DFT results

At the DFT (r2SCAN) level, a single tantalum impurity atom in Ti4N5 (space group I4/m, no. 87) shows a solution enthalpy ΔH_sol of tantalum of -3.31 eV, a tantalum solution energy E_sol at saturation of 0.09 eV and a Ta-induced volume change per dopant atom of 2.8 Å³.
At the DFT (r2SCAN) level, HgGaSbTe (space group R3m, no. 160) shows a ρ_calc of 6.76 g/cc, an E_compound − E_competing phases of 10 meV atom⁻¹ and a cohesive energy of 2.23 eV per atom.